Simulation summary

Formula	Case	Method	Remark	Result
antiparallel bilayer of PtSe2 with its upper layer shifted 1/6 of the cell's long diagonal from AbC CbA stacking	under a vertical pressure of 1 GPa, sites lettered from the bottom, anions in capitals, AbC AcB is at 1/3	r²SCAN+rVV10	not checked against measurements	enthalpy difference ΔH with respect to the AbC AcB stacking order 111.29 meV per unit cell; interlayer distance between facing atomic planes 3.317 Å; potential step ΔV (upper minus lower vacuum) 16.0 mV
double-layer SnS2 with a 180° interlayer rotation and atomic planes stacked AbC CbA from bottom to top	under a vertical pressure of 4 GPa, sites lettered from the bottom, anions in capitals	r²SCAN+rVV10	not checked against measurements	enthalpy difference ΔH with respect to the AbC AcB stacking order 270.87 meV per unit cell; interlayer distance between facing atomic planes 3.306 Å
an antiparallel bilayer of HfS2 in AbC CbA stacking	under a vertical pressure of 8 GPa, sites lettered from the bottom, anions in capitals	LDA	not checked against measurements	enthalpy difference ΔH with respect to the AbC AcB stacking order 276.58 meV per unit cell; interlayer distance between facing atomic planes 2.830 Å